{"formula": "C_N near the Si3N4/GaN polar-face interfaces", "case": "at a depth of 1.4 Å in GaN, measured from interface 1 between its Ga face (0001) and Si3N4", "xc": "DFT (r2SCAN)", "remark": "one site in one model; the same calculation in HSE06 missed its lab check", "0/-1 trap level above the GaN valence band edge [eV]": 0.63}
{"formula": "an O vacancy near the interface of Al2SiO5 on GaN(0001)", "case": "2.5 Å into the amorphous Al2SiO5 from interface 2, the N face, (000-1), of GaN against Al2SiO5, at a site bonded to 1 Al + 1 Si", "xc": "HISS", "remark": "one site in one model; a metastable level in HSE06; not converged with the cell's size; the same calculation in HSE06 missed its lab check", "+1/0 trap level above the GaN valence band edge [eV]": 2.41}
{"formula": "Si on Ga's site with added H near the interface of Al2O3 on GaN(0001)", "case": "at a depth of 0.9 Å in GaN, measured from interface 1 between its Ga face (0001) and Al2O3", "xc": "HISS", "remark": "one site in one model; a metastable level in HSE06; the passivant doesn't stay bonded at the defect; the same calculation in HSE06 missed its lab check", "+1/0 trap level above the GaN valence band edge [eV]": 1.32}
{"formula": "V_Ga near the interface of SiO2 on polar GaN surfaces", "case": "d = 3.9 Å from interface 2 into GaN, (000-1) N-face of GaN abutting SiO2, NN: 4 N", "xc": "DFT (r2SCAN)", "remark": "one site in one model; a metastable level in HSE06; the defect moves or rebonds away from this site; not converged with the cell's size; the same calculation in HSE06 missed its lab check", "+2/+1 trap level above the GaN valence band edge [eV]": 0.55}